Computed values

We ran r2SCAN meta-GGA on an O atom (bonded to 2 In and 1 Ga; 3.00 Å from the defect) at an O vacancy (charge 0; the missing O was bonded to 1 In and 1 Ga; nearest metals In at 1.6 Å, Ga at 1.6 Å, In at 3.2 Å, Zn at 3.6 Å and Ga at 3.8 Å) in low-density a-InGaZnO4 (ρ = 4.75 g/cm³) (remark: such values missed their lab check; a learned potential made the glass) and found that its ¹⁷O quadrupole coupling constant (C_Q) is -4.34 MHz and its EFG asymmetry parameter η is 0.86.